Computed values

Calculations on EtNH2 adsorbed on α-cristobalite SiO2(101) with 2.4 OSiMe3 and 2.4 OH per nm² (molecularly adsorbed at 0.61 per nm²) with r2SCAN+rVV10 (remark: distant slab atoms move, so it may depend on the cell's size; one of several forms of this termination) yield a shortest hydrogen bond donated by surface O-H groups, H···N distance of 1.53 Å.
Calculations on trimethyl(pyrrolidino)silane adsorbed on hydroxylated α-Al2O3(0001), with 15.3 bridging OH per nm² (molecularly adsorbed at 0.73 per nm²) with r2SCAN+rVV10 yield a shortest hydrogen bond donated by surface O-H groups, H···N distance of 2.07 Å, a largest Si-N bond length change upon adsorption of 0.026 Å and a largest C-N bond length change upon adsorption of 0.020 Å.